When the (100) surface of AgCuSb [P4/nmm] (12.5 Å film) is calculated with WC (remark: doubtful: it includes the strain energy of another functional's geometry), the surface energy is 0.80 J/m².
We ran r²SCAN on the (10-10) surface of MnAl5 [P6322] (4.1 Å film) (remark: doubtful: it includes the strain energy of another functional's geometry) and found that its surface energy is 1.29 J/m².
When a (100)-oriented surface of tetragonal MgCo<sub>2</sub>B<sub>2</sub> (magnesium cobalt boride) [I4/mmm, no. 139] (t<sub>film</sub> = 3.4 Å) is calculated with GGA-PBEsol, the surface energy is 2.65 J/m².
We ran GGA-PBEsol on a (11-20)-oriented surface of trigonal ScAcTeO<sub>6</sub> [P312, no. 149] (t<sub>film</sub> = 5.4 Å) and found that its surface energy is 1.10 J/m².
We ran vdW-DF2 on a (100)-oriented surface of tetragonal intermetallic CoAg<sub>2</sub>Al<sub>2</sub> [I4mm, no. 107] (t<sub>film</sub> = 11.8 Å) (remark: doubtful: it includes the strain energy of another functional's geometry) and found that its surface energy is 0.72 J/m².
We ran HSE on a (110)-oriented surface of cubic intermetallic TiPdCuIn [F-43m, no. 216] (t<sub>film</sub> = 8.9 Å) (remark: doubtful: it includes the strain energy of another functional's geometry) and found that its surface energy is 1.60 J/m².
When a (100)-oriented surface of tetragonal CsLiMgS<sub>2</sub> (cesium lithium magnesium sulfide) [I-4m2, no. 119] (t<sub>film</sub> = 4.2 Å) is calculated with SCAN+rVV10 (remark: doubtful: it includes the strain energy of another functional's geometry), the surface energy is 0.53 J/m².
We ran GGA-PBEsol on a (110)-oriented surface of tetragonal CsAuC<sub>2</sub> (cesium gold carbide) [P4/mmm, no. 123] (t<sub>film</sub> = 13.4 Å) and found that its surface energy is 0.12 J/m².
When a (110)-oriented surface of tetragonal intermetallic Rh<sub>5</sub>AgIn<sub>4</sub> [P4/mmm, no. 123] (t<sub>film</sub> = 9.0 Å) is calculated with PET-MAD-S 1.6 (machine-learned potential), the surface energy is 1.38 J/m².
When a (001)-oriented surface of monoclinic RbCuTe<sub>3</sub> (rubidium copper telluride) [C2/c, no. 15] (t<sub>film</sub> = 7.7 Å) is calculated with r²SCAN, the surface energy is 0.17 J/m².
When a (110)-oriented surface of tetragonal Cd<sub>2</sub>SPo [I-42d, no. 122] (t<sub>film</sub> = 4.4 Å) is calculated with HSE, the surface energy is 0.18 J/m².
We ran GGA-PBEsol on the (100) surface of EuFCl [P4/nmm] (4.0 Å film) and found that its surface energy is 0.33 J/m².
When the (010) surface of CoPt5 [Cmmm] (11.6 Å film) is calculated with GGA-PBEsol, the surface energy is 2.10 J/m².
When a (11-20)-oriented surface of trigonal Ti<sub>3</sub>HfAs<sub>2</sub>P<sub>2</sub> [P3m1, no. 156] (t<sub>film</sub> = 8.9 Å) is calculated with PET-MAD-S 1.6 (machine-learned potential), the surface energy is 1.79 J/m².
We ran r²SCAN on the (100) surface of PuOF [P4/nmm] (7.8 Å film) (remark: doubtful: it includes the strain energy of another functional's geometry) and found that its surface energy is 0.67 J/m².
We ran SG4 on the (110) surface of pyrite-type PbO2 [Pa-3] (5.7 Å film) (remark: doubtful: it includes the strain energy of another functional's geometry) and found that its surface energy is 0.97 J/m².